Computed values

Sc3Hf4TaN8 [R-3m] by DFT (r2SCAN) -> mean Bader basin volume (Sc) 8.7 Å³, mean Bader basin volume (Hf) 10.8 Å³, mean Bader basin volume (Ta) 12.1 Å³, mean Bader basin volume (N) 12.5 Å³
C4H8I2N4Zn [P21/c] by r²SCAN+rVV10 -> mean Bader basin volume (Zn) 13.1 Å³, mean Bader basin volume (C) 8.6 Å³, mean Bader basin volume (N) 12.9 Å³, mean Bader basin volume (H) 6.1 Å³, mean Bader basin volume (I) 54.0 Å³
Rb3GaSe3 [C2/m] by r²SCAN+rVV10 -> mean Bader basin volume (Rb) 30.1 Å³, mean Bader basin volume (Ga) 14.9 Å³, mean Bader basin volume (Se) 44.2 Å³
HfGa3Al2 [Cmmm] by DFT (r2SCAN) -> mean Bader basin volume (Hf) 15.5 Å³, mean Bader basin volume (Ga) 19.2 Å³, mean Bader basin volume (Al) 13.6 Å³
Zr3Pd4Bi4 [I-42m, tetragonal] by DFT (r2SCAN) -> mean Bader basin volume (Zr) 15.8 Å³, mean Bader basin volume (Pd) 23.6 Å³, mean Bader basin volume (Bi) 31.4 Å³
Ca4Pd3 [C2/c, monoclinic] by DFT (r2SCAN) -> mean Bader basin volume (Ca) 16.4 Å³, mean Bader basin volume (Pd) 37.6 Å³
Mg14TiCu [P-6m2, hexagonal] by DFT (r2SCAN) -> mean Bader basin volume (Mg) 16.3 Å³, mean Bader basin volume (Ti) 67.6 Å³, mean Bader basin volume (Cu) 40.1 Å³
ScRu6P4 [P-6m2, hexagonal] by DFT (r2SCAN) -> mean Bader basin volume (Sc) 10.5 Å³, mean Bader basin volume (Ru) 14.4 Å³, mean Bader basin volume (P) 13.3 Å³